Simulation summary

Q: What does PBE+D3 give for InGaP2 in Cm?
A: The direction-averaged hole mass m_h (harmonic mean) is 0.165 m0.

Q: What does PBE give for HfCoPt2Si4 in Pm?
A: The average DOS within approximately ±0.2 eV of the Fermi level is 0.423 states/eV per atom.

Task: estimate the PET-OMat-S (machine-learned potential) result for monoclinic Sn5C3 in Cm.
Answer: bulk modulus B_0 68 GPa

Q: What does PET-OMat-S+D3(BJ) (machine-learned potential) give for monoclinic ScTaCl8 in P2 (+2% biaxial strain in the (001) plane)?
A: The volume is 27.3 A^3/atom.

Task: estimate the PBEsol result for tetragonal WCrO6 in P4/mmm.
Answer: ρ_calc 5.383 g/cm3, average nearest-neighbor distance ⟨d_NN⟩ 1.834 Å, a-axis lattice constant 3.727 Å, unit-cell parameter c 7.371 Å and ⟨d_NN⟩ (Cr site, 6-fold coordination) 1.837 Å

Task: estimate the PBEsol result for tetragonal MoGeSi in I4mm.
Answer: volume 14.1 A^3/atom

Q: What does TPSS give for orthorhombic HgSiN2 in Pna21 (at 2.5 GPa)?
A: The calculated electronic band gap is 0.52 eV.

Task: estimate the PBEsol result for trigonal Y2InAlN4 in P3m1 (remark: doubtful).
Answer: direction-averaged optical dielectric constant 6.965

Task: estimate the PBEsol result for Co2Cu in P-3m1 (+2% biaxial strain in the (0001) plane).
Answer: calculated electronic band gap 0.00 eV

Q: What does PBEsol give for Sc3GaN4 in C2/m?
A: The direction-averaged hole mass m_h (harmonic mean) is 0.462 m0.

Task: estimate the PBE+U result for trigonal Cu2AlGaO4 in P-3m1 (remark: doubtful).
Answer: direction-averaged hole mass m_h (harmonic mean) 2.630 m0

Q: What does HSE06@PBE give for monoclinic Ge3Si3N8 in C2 (-2.4% uniaxial strain along [001])?
A: The calculated electronic band gap is 4.66 eV.